First-principles data

formula	space group	case	functional	result
InScO3	R3c	-	MACE-MPA-0 (machine-learned potential)	C44 70.87 GPa; polycrystalline Poisson's ratio ν (Hill average) 0.308; polycrystalline longitudinal sound velocity 6.857 km/s; aggregate shear-wave velocity V_S 3.614 km/s; θ_D from elastic constants 516.6 K
CdHgBe3Se5	Imm2	-	PBE	volume per atom 21.8 Å³ per atom
Sc2InGaO6	R3	(0001) biaxial strain, ε = +1%	MACE-MPA-0 (machine-learned potential)	volume per atom 11.9 Å³ per atom
InBi	F-43m	+1% biaxial strain in the (110) plane	PBEsol	D_calc 7.074 g/cm3; mean nearest-neighbor separation 2.909 Å; shortest Bi–neighbor distance in the first coordination shell 2.909 Å; longest Bi bond length in the first coordination shell 2.915 Å; (110) out-of-plane strain -0.991 %